Calculated properties

- ScGeTe<sub>3</sub> (space group R-3): HSE06 hybrid DFT calculated band gap 1.10 eV